| Formula | Case | Theory | WBI(Cd–Te_leaving) | IAO partial charge of the central Cd [e] | IAO charge on the leaving Te [e] |
|---|---|---|---|---|---|
| sixth intermediate in the aqueous oxidation of the Cd-Te bond of Cd(OH)(H2O)2-TeH (a cluster model of CdTe) by H2O2 | 3 further explicit waters, etchant at 1 mol/L, multistep oxidation; at this point: with the bond whole and a new group other than water on the metal after the oxidant has split | ωB97M-V/SMD//B3LYP-D4 | 0.32 | 1.46 | 0.63 |